DFT results

1. hcp Cd in P63/mmc: LAK theoretical E<sub>g</sub> 0.00 eV; vs experiment: band gap 0 eV (a metal, no gap)